Computed values

a free-standing (110) film of 6 cation layers cut from rutile (P42/mnm) TiO2, 2×1 cell, bare, doped with 1 Zr for Ti per 38 Å² cell, dopants in the second cation layer; r²SCAN+rVV10 (remark: this method missed its lab check); segregation energy from the film's middle (negative if favorable): -0.048 eV per Zr
copper dialuminide (CuAl2) (I4/mcm, no. 140), O_i-S_i defect pair, θ phase structure, 96-site supercell; PBEsol on rescaled r²SCAN geometries (remark: not checked against measurements; the lone S has another site of nearly the same energy; may not be converged with the k-mesh); binding energy (of the most stable configuration found, positive if they attract): 0.082 eV
Mn segregant at the N-terminated Mo(110)/WC-type TaN(0001) coincidence interface, most stable site, one solute atom per 1.05 nm², matched at 15:14 surface cells, rotated by 0.4°, TaN strained by 1.4% and -0.7%; r2SCAN meta-GGA (remark: an idealized interface, with no sites tried inside the TaN); shortest Mn-N distance from the solute: 2.16 Å; shortest Mn-Mo distance from the solute: 2.67 Å; shortest Mn-Ta distance from the solute: 2.77 Å; Bader charge of the Mn solute: 0.78 e; Hirshfeld magnetic moment of the Mn solute: 3.67 μB; Voronoi volume of the Mn solute: 14.1 Å³
otherwise H-terminated Si(110), band of the rock of GeH3 bonded to Si (mixed with the motion of the slab's own bonds; 2 modes per cell) at the reacting site after the step GeH4(g) → GeH3* + H* (at two bonded surface atoms (bare Si and bare Si)), 1.3 nm² cell; DFT (PBEsol) (remark: not checked against measurements; the product may have lower forms); infrared intensity (per cell, field normal to the surface): 1.0 km/mol
diamond-cubic germanium (Fd-3m, no. 227), substitutional Co impurity, at the measured lattice, charge -1, spin 1, about C3v symmetry, nucleus: Ge with 1 Co at 2.36 Å and 3 Ge at 2.43 to 2.47 Å, 2.36 Å from the atom with the most spin, mean of 3 alike; PBEsol on HSE06 geometries (remark: a mean over unlike nuclei or directions; sensitive to the k-mesh; the isotropic part lacks core polarization); isotropic ⁷³Ge hyperfine coupling a: -17.1 MHz; axial ⁷³Ge hyperfine coupling b (A∥ = a + 2b): -0.88 MHz
zinc-blende GaP (F-43m), P on Ga's site, net spin 0 μB at charge +2 and 1 μB at charge +1; DD-r²SCAN; mass-weighted displacement ΔQ between the charge states (+2/+1): 2.85 amu^½ Å; largest displacement of an atom between the charge states (+2/+1): 0.27 Å
the gas-phase reaction Hf(MeCp)2(CH3)2 + Si(O)(OSiH3)2 → Hf(OSi(OSiH3)2(cyclo[C(CH3)CHCHCHCH]))(MeCp)(CH3)2, second reactant: a molecular model of a silanone, which is an Si=O; surface modeled: silica; transition-state theory with Eckart tunneling on PW6B95-D3(BJ)//ωB97X-D3(BJ) (remark: not checked against measurements; a lower saddle may exist); log10 of the rate constant in cm³ molecule⁻¹ s⁻¹ (100 °C, high-pressure limit): -18.8; log10 of the rate constant in cm³ molecule⁻¹ s⁻¹ (200 °C, high-pressure limit): -18.6; log10 of the rate constant in cm³ molecule⁻¹ s⁻¹ (300 °C, high-pressure limit): -18.5; log10 of the rate constant in cm³ molecule⁻¹ s⁻¹ (400 °C, high-pressure limit): -18.3
the reaction RhCl(CO)2* → Rh(CO)2* + Cl* on Si-terminated MnP-type RhSi(011) (axes b < a < c) precovered with 7.6 Cl per nm², 1.58 nm² cell; harmonic transition-state theory on RPBE//rev-vdW-DF2 (remark: the layer rearranges into a higher form than its reference, and a lower one may exist; any barrier to entering the layer is left out; may be too fast, as any rise to the separated fragments isn't counted); log10 of the reaction probability per collision from the gas (300 °C, if the layer doesn't block it): -12.4